Calculated properties

## Ir-Ni compound Ir8Ni [I4/mmm], (100) slab, 8.1 Å thick layer
DFT-PBEsol results
surface energy per unit area: 3.3 J/m²

## Sc-Hf-Rh-Zn compound ScHfRhZn [P4mm], (110) slab, 6.9 Å thick layer
DFT-PBEsol results
surface energy per unit area: 1.7 J/m²